DFT results

[PBE0-D3(BJ)/SMD//B3LYP-D4 with no outer waters] aqueous conversion of [Co(C2H3N3)(H2O)5]²⁺ (octahedral, quartet, ligand bound by 1 ring N, protonated at ring N) to [Co(C2H3N3)(H2O)4]²⁺ (trigonal bipyramidal, quartet, ligand bound by 1 ring N, protonated at ring N), balanced by liquid water; ligand, in any protonation state: 1,2,3-triazole (remark: not checked against measurements): change in standard Gibbs free energy at 25 °C = 15.6 kJ mol⁻¹
[PBE0-D3(BJ)/SMD//B3LYP-D4 with no outer waters] aqueous conversion of [Co(NO2)(H2O)4]⁺ (distorted octahedral, quartet, ligand bound by 2 O) to [Co(NO2)(H2O)5]⁺ (octahedral, quartet, ligand bound by 1 N), balanced by liquid water; ligand, in any protonation state: nitrite (remark: not checked against measurements): change in standard Gibbs free energy at 25 °C = 3.8 kJ mol⁻¹
[ωB97M-V/SMD//B3LYP-D4 with no outer waters] aqueous conversion of [Fe(C3H4N2)(H2O)5]²⁺ (octahedral, quintet, ligand bound by 1 ring N, protonated at ring N) to [Fe(C3H4N2)(H2O)4]²⁺ (trigonal bipyramidal, quintet, ligand bound by 1 ring N, protonated at ring N), balanced by liquid water; ligand, in any protonation state: imidazole (remark: not checked against measurements): change in standard Gibbs free energy at 25 °C = 10.6 kJ mol⁻¹
[r2SCAN-D4/SMD//B3LYP-D4 with no outer waters] aqueous conversion of [Hf(C3H2O4)(H2O)6]²⁺ (square antiprismatic, singlet, ligand bound by 2 carboxyl O) to [Hf(C3H3O4)(OH)(H2O)4]²⁺ (pentagonal bipyramidal, singlet, ligand bound by 2 carboxyl O, protonated at carboxyl O), balanced by liquid water; ligand, in any protonation state: malonate (remark: not checked against measurements): change in standard Gibbs free energy at 25 °C = 8.4 kJ mol⁻¹
[ωB97M-V/SMD//B3LYP-D4 with 12 explicit outer waters and a learned potential's vibrations] aqueous conversion of [Ce(C3H2O4)(OH)(H2O)6] (square antiprismatic, doublet, ligand bound by 1 carboxyl O) to [Ce(C3H2O4)(OH)(H2O)4] (capped octahedral, doublet, ligand bound by 2 carboxyl O), balanced by liquid water; ligand, in any protonation state: malonate (remark: not checked against measurements; unsure by about 10 kJ/mol): change in standard Gibbs free energy at 25 °C = 31.0 kJ mol⁻¹
[r2SCAN-D4/SMD//B3LYP-D4 with no outer waters] aqueous conversion of [WOF2(OH)(H2O)2] (distorted octahedral, doublet) to [WOF2(OH)(H2O)] (trigonal bipyramidal, doublet), balanced by liquid water (remark: not checked against measurements): change in standard Gibbs free energy at 25 °C = 7.4 kJ mol⁻¹
[ωB97M-V/SMD//B3LYP-D4 with 12 explicit outer waters and a learned potential's vibrations] aqueous conversion of [TiO(C7H3NO4)(H2O)3] (pentagonal bipyramidal, singlet, ligand bound by 2 carboxyl O and 1 ring N) to [Ti(C7H3NO4)(OH)2(H2O)] (octahedral, singlet, ligand bound by 2 carboxyl O and 1 ring N), balanced by liquid water; ligand, in any protonation state: dipicolinate (remark: not checked against measurements; unsure by about 10 kJ/mol): change in standard Gibbs free energy at 25 °C = 12.0 kJ mol⁻¹
[ωB97M-V/SMD//B3LYP-D4 with no outer waters] aqueous conversion of [GaCl5]²⁻ (trigonal bipyramidal, singlet) to [GaCl5(H2O)]²⁻ (octahedral, singlet), balanced by liquid water (remark: not checked against measurements): change in standard Gibbs free energy at 25 °C = 23.4 kJ mol⁻¹
[ωB97M-V/SMD//B3LYP-D4 with 12 explicit outer waters and a learned potential's vibrations] the aqueous conversion of [SnF3]⁻ (trigonal pyramidal, singlet) to [SnF3(H2O)]⁻ (seesaw, singlet), balanced by liquid water (remark: not checked against measurements; unsure by about 10 kJ/mol): change in standard Gibbs free energy at 25 °C = 16.0 kJ mol⁻¹
[LC-ωPBE-D3(BJ)/SMD//B3LYP-D4 with no outer waters] aqueous conversion of [Ba(OH)2(H2O)5] (distorted capped trigonal prismatic, singlet) to [Ba(OH)2(H2O)3] (trigonal bipyramidal, singlet), balanced by liquid water (remark: not checked against measurements): change in standard Gibbs free energy at 25 °C = 6.4 kJ mol⁻¹
[LC-ωPBE-D3(BJ)/SMD//B3LYP-D4 with no outer waters] aqueous conversion of [Bi(HO2)(OH)(H2O)3]⁺ (roughly square pyramidal, singlet, ligand bound by 1 O, protonated at O) to [Bi(HO2)(OH)(H2O)2]⁺ (seesaw, singlet, ligand bound by 1 O, protonated at O), balanced by liquid water; ligand, in any protonation state: peroxide (remark: not checked against measurements): change in standard Gibbs free energy at 25 °C = -10.1 kJ mol⁻¹
[ωB97M-V/SMD//B3LYP-D4 with no outer waters] aqueous conversion of [Fe(C2H6O7P2)(H2O)4] (octahedral, quintet, ligand bound by 2 phosphoryl O, protonated at alcohol O and phosphoryl O ×2) to [Fe(C2H6O7P2)(H2O)3] (octahedral, quintet, ligand bound by 1 alcohol OH and 2 phosphoryl O, protonated at coordinated alcohol O and phosphoryl O ×2), balanced by liquid water; ligand, in any protonation state: 1-hydroxyethane-1,1-diphosphonate (remark: not checked against measurements): change in standard Gibbs free energy at 25 °C = 4.9 kJ mol⁻¹
[ωB97M-V/SMD//B3LYP-D4 with 12 explicit outer waters and a learned potential's vibrations] aqueous conversion of [TaOF3(OH)(H2O)]⁻ (octahedral, singlet) to [TaF3(OH)3]⁻ (octahedral, singlet), balanced by liquid water (remark: not checked against measurements; unsure by about 10 kJ/mol): change in standard Gibbs free energy at 25 °C = 15.0 kJ mol⁻¹
[ωB97M-V/SMD//B3LYP-D4 with no outer waters] aqueous conversion of [TiO(CH4N2O)(OH)2(H2O)2] (distorted octahedral, singlet, ligand bound by 1 carbonyl O) to [Ti(CH4N2O)(OH)4] (trigonal bipyramidal, singlet, ligand bound by 1 carbonyl O), balanced by liquid water; ligand, in any protonation state: urea (remark: not checked against measurements): change in standard Gibbs free energy at 25 °C = -12.4 kJ mol⁻¹
[r2SCAN-D4/SMD//B3LYP-D4 with no outer waters] the aqueous conversion of [FeCl(OH)(H2O)4] (octahedral, quintet) to [FeCl(OH)(H2O)2] (tetrahedral, quintet), balanced by liquid water (remark: not checked against measurements): change in standard Gibbs free energy at 25 °C = -11.9 kJ mol⁻¹
[r2SCAN-D4/SMD//B3LYP-D4 with no outer waters] the aqueous conversion of [MoO3(C2O4)]²⁻ (distorted trigonal bipyramidal, singlet, ligand bound by 2 carboxyl O) to [MoO2(C2O4)(OH)2]²⁻ (octahedral, singlet, ligand bound by 2 carboxyl O), balanced by liquid water; ligand, in any protonation state: oxalate (remark: not checked against measurements): change in standard Gibbs free energy at 25 °C = 12.8 kJ mol⁻¹